Computed values

compound  symmetry  case  functional  remark  top zone-centre optical mode [1/cm]
Cl3 Pu1  -  atomically thin sheet  PET-OMat-S (machine-learned potential)  without LO-TO splitting  231
Cl2 Po1  P4/mmm, No. 123  P4/mmm before relaxation  PET-MAD-S 1.6 (machine-learned potential)  without LO-TO splitting  175
La1 N2 O1 Ta1  P4mm, No. 99  -  SevenNet-l3i5+D3(BJ) (machine-learned potential)  without LO-TO splitting  680
Hg2 Te7 Zn5  I-4m2, No. 119  -  r2SCAN meta-GGA  without LO-TO splitting  193
Ba1 Ca2 Pb1  Cmcm, No. 63  -  HSE06 hybrid DFT  without LO-TO splitting  172
Gd1 La6 Se8  Fm-3m, No. 225  -  PET-OMat-S (machine-learned potential)  without LO-TO splitting  176
Ga1 Rh2 Si1 Y1  P4/nmm, No. 129  -  GGA-PBEsol  without LO-TO splitting  435
Cu1 Na1 P1 S4  I-4, No. 82  -  PET-OMat-S (machine-learned potential)  without LO-TO splitting  498
ordered CdS0.5Se0.5  -  atomically thin sheet  GGA-PBEsol  without LO-TO splitting  231
PdAgZnGa  F-43m  -  HSE06 hybrid DFT  without LO-TO splitting  156
Co1 Mn1 Ni1 V1  Pmmm, No. 47  -  DFT-LDA  without LO-TO splitting  306
Pb3 S2 Se1  P63/mmc, No. 194  -  PET-OMat-S (machine-learned potential)  without LO-TO splitting  203